Calculations on ZrCu5/H-terminated diamond(111) with r2SCAN yield an interface energy of 0.48 J/m². With r2SCAN, we obtain for Sc3Si5/Si(111), with interfacial Te an interface energy of 0.78 J/m². With r2SCAN, we obtain for NiAs2/Si(111) an interface energy of 0.79 J/m². With r2SCAN, we obtain for Na/AlGaN2(000-1) an interface energy of 1.70 J/m². Calculations on RhAs/6H-SiC(0001) with r2SCAN yield an interface energy of 1.06 J/m². Calculations on YGa/β-Ga2O3(001) with r2SCAN yield an interface energy of -2.61 J/m². With r2SCAN, we obtain for CaSi2/AlN(000-1) an interface energy of 1.38 J/m². Calculations on Ir/α-Ga2O3(11-20) with r2SCAN yield an interface energy of 2.63 J/m². With r2SCAN, we obtain for NbIr/β-Ga2O3(100) an interface energy of -0.39 J/m². With r2SCAN, we obtain for PdBi2 on 4H-SiC(0001) an interface energy of 1.53 J/m². Calculations on NbH2/F-terminated diamond(110) with r2SCAN yield an interface energy of -3.01 J/m². With r2SCAN, we obtain for HfNi2Si2/Ge(110) an interface energy of 1.29 J/m². With r2SCAN, we obtain for Pd5B2 on GaN(0001) an interface energy of 1.27 J/m². With r2SCAN, we obtain for VPt/O-terminated diamond(110) an interface energy of -3.40 J/m². With r2SCAN, we obtain for Rh3Se8/ZnO(000-1) an interface energy of 1.16 J/m². Calculations on RuGa/ZnO(10-10) with r2SCAN yield an interface energy of 1.01 J/m². Calculations on MgAg/InP(001) with r2SCAN yield an interface energy of 0.35 J/m². With r2SCAN, we obtain for ErGa3 on 3C-SiC(110) an interface energy of 1.89 J/m². With r2SCAN, we obtain for HfGe/diamond(111) an interface energy of 3.16 J/m². With r2SCAN, we obtain for TaB2/4H-SiC(000-1) an interface energy of 1.39 J/m². Calculations on GdSi2/Si(110), with interfacial H with r2SCAN yield an interface energy of 0.61 J/m². With r2SCAN, we obtain for Ag/ZnO(0001) an interface energy of 1.08 J/m². With r2SCAN, we obtain for NbNi3 on 6H-SiC(0001) an interface energy of 1.59 J/m². With r2SCAN, we obtain for Ni2B/Ge(111) an interface energy of 0.66 J/m².